DFT results

Q: What does r²SCAN give for BaGd3Pt4 (Pmmn) (remark: the magnetic order is undecided)?
A: The total magnetic moment per atom is 2.74 μ_B/atom.

Task: estimate the r²SCAN result for Ni4CdB4 (nickel cadmium boride) (Immm, #71).
Answer: total magnetic moment per atom 0.00 μ_B/atom

Task: estimate the r2SCAN+D4 result for wolframite-type ZnMoO4.
Answer: total magnetic moment per atom 0.00 μ_B/atom

Task: estimate the r²SCAN result for RbPbBiF6 (rubidium lead bismuth fluoride) (P-6, #174).
Answer: total magnetic moment per atom 0.00 μ_B/atom

Task: estimate the r²SCAN result for Li2MgO2 (lithium magnesium oxide) (P-3m1, #164).
Answer: total magnetic moment per atom 0.00 μ_B/atom

Q: What does LDA give for MgPdSn (F-43m)?
A: The total magnetic moment per atom is 0.00 μ_B/atom.

Task: estimate the r²SCAN result for KRhIn3 (Pm-3m).
Answer: total magnetic moment per atom 0.00 μ_B/atom

Task: estimate the r2SCAN+D4 result for TaCu3Po2Te2 (Cmm2, #35).
Answer: total magnetic moment per atom 0.00 μ_B/atom

Task: estimate the r2SCAN+rVV10 result for Zn3As2O6 (Pbam).
Answer: total magnetic moment per atom 0.00 μ_B/atom

Task: estimate the r²SCAN result for Cs3Cu8Se6 (cesium copper selenide) (C2/m, #12).
Answer: total magnetic moment per atom 0.00 μ_B/atom

Task: estimate the r²SCAN result for Ba2Rh3In (Cm).
Answer: total magnetic moment per atom 0.00 μ_B/atom

Q: What does PBE give for PtBe intermetallic (P4/mmm, #123)?
A: The total magnetic moment per atom is 0.00 μ_B/atom.

Task: estimate the HSE06+D3 result for BeGaAsI (P-3m1, #164).
Answer: total magnetic moment per atom 0.00 μ_B/atom

Task: estimate the r2SCAN+rVV10 result for AgSb2Te4 (R-3m, #166).
Answer: total magnetic moment per atom 0.00 μ_B/atom

Task: estimate the r2SCAN+rVV10 result for KNbO3 (potassium niobium oxide) (Amm2, #38).
Answer: total magnetic moment per atom 0.00 μ_B/atom

Task: estimate the r2SCAN+rVV10 result for KCl (potassium chloride).
Answer: total magnetic moment per atom 0.00 μ_B/atom

Q: What does r2SCAN+rVV10 give for Sr2CuSi (strontium copper silicide) (P6_3/mmc, #194) (remark: the magnetic order is undecided)?
A: The total magnetic moment per atom is 0.05 μ_B/atom.

Task: estimate the PBEsol result for CoRh3Ir2P3 (cobalt rhodium iridium phosphide) (Imm2, #44).
Answer: total magnetic moment per atom 0.00 μ_B/atom

Task: estimate the r²SCAN result for SrLaH5 (strontium lanthanum hydride) (P4/mmm, #123).
Answer: total magnetic moment per atom 0.00 μ_B/atom

Task: estimate the r²SCAN result for double perovskite Ba2SmSbO6 (remark: 4f moments left out).
Answer: total magnetic moment per atom 0.00 μ_B/atom

Task: estimate the r2SCAN+rVV10 result for TiTeS (P3m1, #156).
Answer: total magnetic moment per atom 0.00 μ_B/atom

Q: What does r2SCAN+rVV10 give for fluorite-type NbH2 (Fm-3m)?
A: The total magnetic moment per atom is 0.00 μ_B/atom.

Q: What does r²SCAN give for UPt2Si2 (uranium platinum silicide) (P4/nmm, #129)?
A: The total magnetic moment per atom is 0.00 μ_B/atom.

Task: estimate the r²SCAN result for YFe2Ge2 (yttrium iron germanide) (I4/mmm, #139).
Answer: total magnetic moment per atom 1.06 μ_B/atom